formula  symmetry  theory  result
LaYAu  Pnma  PBEsol  mean linear thermal expansion at 300 K in the full quasi-harmonic approximation by PBEsol 9.8 10⁻⁶/K; share of the other modes' expansion at 300 K that stiffening modes cancel, by PBEsol 3 %
Rb3LuGe3O9  C2  r2SCAN  net magnetic moment 0.00 μB per atom
CaPdBN  P4/nmm  phonons alone in PBEsol, at 300 K  mean free path of electrons at 300 K 9.3 nm
TlYSe2  P63/mmc  r2SCAN+rVV10  formation energy -1.57 eV per atom
beryllium titanate  Pmc21  r2SCAN  volume 11.3 Å³ per atom
BaMgScF7  Amm2  r2SCAN, of the electrons alone, at long wavelengths  refractive index 1.522; birefringence 0.038
chalcopyrite copper gallium diselenide  -  a fit to the RPA's screening (on r2SCAN's bands)  inverse range of the screening 1.22 Å⁻¹
Y2RuSn  Fm-3m  r2SCAN  formation energy -0.47 eV per atom